Calculated properties

gaseous AsH2(nPr) was studied in PBE0-D3(BJ), where its As-H bond length (central atom to ligand) equals 1.522 Å, its As-C bond length (central atom to ligand) equals 1.973 Å, its IAO atomic charge at the As centre equals 0.20 e and its central-atom As charge from Bader charge analysis equals 0.81 e.